Computed values

Formula & System & Theory & Remark & Isotropic ⁹¹Zr hyperfine coupling a [MHz] \\
\hline
monoclinic ZrO$_2$ & Pt$_{Zr}$, charge -1, spin 1/2, about C1 symmetry, nucleus: Zr with 7 O at 1.99 to 2.32 Å, 3.97 Å from the atom with the most spin & DD-PBE0 on HSE06 geometries & hardly checked against measurements for such a metal; this charge is never the stable one; the isotropic part is numerically unsure by about 3 MHz; the isotropic part lacks core polarization & -3.79 \\